Within HSE06, Al on Si's site next to interstitial Fe in diamond cubic Si in Fd-3m (charge +1, spin 2, about Cs symmetry, nucleus: Si with 4 Si at 2.34 to 2.36 Å, 4.81 Å from the atom with the most spin, mean of 2 alike) is found to have a local spin population from Voronoi analysis of 0.032 electrons, a spin-up minus spin-down s occupation in the atom's PAW sphere of 0.002 electrons, a p-orbital spin population in the atom's PAW sphere of 0.014 electrons and a d-orbital spin population in the atom's PAW sphere of 0.001 electrons.